Calculated properties

We ran PBEsol+D3 on hexagonal ordered In₀.₂₅Al₀.₇₅Se in #186 (remark: doubtful: it includes the strain energy of another functional's geometry) and found that its formation energy is -0.63 eV atom⁻¹.